Simulation summary

At the PET-OMAD-S (machine-learned potential) level, Y2IrIn [P4/mmm] (remark: without LO-TO splitting) shows a top zone-centre optical mode of 178 cm-1.
At the PBEsol level, W3Mo5 [Im-3m] (remark: without LO-TO splitting) shows a top zone-centre optical mode of 271 cm-1.